Computed values

Compound & Space group & System & Functional & Remark & Result \\
\hline
cubic Tl₂SnCl₆ (thallium hexachlorostannate) & Fm3̄m, #225 & - & r2SCAN+rVV10 & without LO-TO splitting & highest zone-center phonon frequency 321 cm-1 \\
NiAs-type PtSn & P63/mmc & - & DFT-r2SCAN & - & highest phonon frequency 201 cm-1; mean phonon frequency 116 cm-1; Debye temperature of the mean phonon frequency 223 K; widest phonon gap 0 cm-1; zero point energy 21.6 meV/atom; isochoric specific heat at 298 K 0.154 J/(g K) \\
orthorhombic BaSr₂O₃ & Immm, #71 & at 300 kelvin & DFT-r2SCAN & - & lattice thermal conductivity (a) 4.1 W/(m K); lattice thermal conductivity (b) 3.6 W/(m K); lattice thermal conductivity (c) 3.3 W/(m K) \\
cubic HfAuGa & F4̄3m, #216 & at 300 kelvin & DFT-r2SCAN & - & frequency below which heat is carried (50%) 47 cm-1; frequency below which heat is carried (90%) 101 cm-1 \\